DFT results

We ran r²SCAN+D3(BJ) on SnPtO4 (Cmmm, orthorhombic) and found that its average volume per atom is 11.4 Å³ per atom.

We ran PET-MAD-S 1.6 (machine-learned potential) on Cu2ZnGeSTe3 (Amm2) and found that its Hill shear modulus is 22.15 GPa, its E_VRH is 58.61 GPa, its maximum phonon frequency at Γ (simulation cell) is 317.9 cm-1, its relative energy E_rel (reference: Cm ordering) is 32.91 meV per atom, its Poisson's ratio (Voigt–Reuss–Hill average) is 0.323 and its longitudinal wave velocity of the polycrystalline aggregate is 3.875 km s⁻¹.

When Sr3Mg2P4 (C2/m, monoclinic) (+1% biaxial strain in the (100) plane) is calculated with DFT-HSE06, the calculated direct band gap is 0.567 eV.

When SrPb4Se4S (Immm, orthorhombic) (-2% biaxial strain in the (100) plane) is calculated with DFT-HSE06, the calculated direct band gap is 1.203 eV, the strain energy is 7.601 meV per atom and the direction-averaged in-plane stress σ_ip (positive for tension) is -2.103 GPa.

When WMo2Ru3 (P-6m2, hexagonal) is calculated with DFT (LDA) (remark: doubtful: it includes the strain energy of another functional's geometry), the ΔE_f is 0.09 eV atom⁻¹.

When CoPt2Cu3 (Pmmm, orthorhombic) (+0.5% biaxial strain in the (001) plane) is calculated with DFT (LDA), the average volume per atom is 12.3 Å³ per atom.

When H3PO4 (Cm) (at 4 GPa) is calculated with HSE06+BSE, the binding energy E_bind of the lowest momentum-direct exciton is 1.106 eV and the refractive index at λ = 589 nm from the Bethe–Salpeter equation is 1.660. In experiments on H3PO4 (P21/c) at ambient pressure, the refractive index is 1.505 (at 589 nm, greatest principal value).

When Cd2Ge3O8 (C2/m, monoclinic) (+2.4% uniaxial strain along [100], other dimensions held) is calculated with DFT-r2SCAN (remark: doubtful), the orientationally averaged effective hole mass (harmonic average) is 1.888 mₑ.

We ran r²SCAN+rVV10 on Cu2CrSe4 (I-42m, tetragonal) (+2% uniaxial strain along [001]) and found that its mean ε_trans is -0.246 %.

When GaIn3AlN5 (R3m, rhombohedral) is calculated with GFN1-xTB (tight binding), the average volume per atom is 15.4 Å³ per atom.

We ran DFT-r2SCAN on PbSiGe2 (Pmm2, orthorhombic) and found that its average volume per atom is 26.2 Å³ per atom.

We ran BEEF-vdW on IrRhCoCu (P3m1, trigonal) (spins parallel) and found that its magnetic moment is 0.79 μB/atom.